Simulation summary

TiAgCuAl in P4mm, neutral copper-on-titanium antisite, 32-atom cell / r2SCAN / average outward movement of the atoms coordinating the defect site -0.024 Å / largest host-atom relaxation distance 0.075 Å
K2OsO2Cl4 in I4/mmm, tellurium at the chlorine position, 1 in 16 / r2SCAN+D3(BJ) / ΔE_sub 2.57 eV
wurtz-stannite Cu2HgSiS4, tellurium at the silicon position, 1 in 4 / MACE-MPA-0 (machine-learned potential) / ΔE_sub 3.11 eV
Mg2Cd2HgS5 in Cm, (010) surface, 8.2 Å film / PBEsol+D3(BJ) / theoretical minimum direct energy gap 1.975 eV